Calculated properties

Compound	Method	Remark	0 K thermochemical threshold energy [eV]
neutral loss of NH₂ on electron ionization of gaseous IrF(NH₂) (products: IrF⁺ + NH₂ + 2 e⁻)	r2SCAN-D4//ωB97X-D3(BJ)	not checked against measurements; a ground state's spin is unsure	13.29